DFT results

r2SCAN gives a Sn<sub>6</sub>Rh<sub>4</sub>La(001) slab in I-42m (14.4 Å thick) a surface energy of 1.06 J/m2.

PBEsol gives an Al<sub>3</sub>GaN<sub>3</sub>As(11-20) slab in P3m1 (4.9 Å thick) a surface energy of 1.08 J/m2.

PBEsol predicts that the (10-10) surface of Ti2Rh3Cu in P-3m1 (11.1 Å film) has a surface energy of 2.54 J/m2.

WC predicts that the (010) surface of Mg2TaN3 in C2/m (13.9 Å film) (remark: doubtful: it includes the strain energy of another functional's geometry) has a surface energy of 3.19 J/m2.